Calculated properties

r²SCAN+rVV10 gives NbSnS3Se (P3m1) a volume of 21.9 Å³/atom.